DFT results

Mn3CdO4 in No. 166 was studied in DFT (PBEsol), where its largest spin moment on one atom equals 4.072 μB. CdMoF6 in No. 148 (-1.6% (0001) biaxial strain) was studied in WC, where its largest spin moment on one atom equals 1.545 μB, its energy relative to the unstrained cell equals 0.663 meV/atom and its mean in-plane stress, positive in tension equals -0.499 GPa.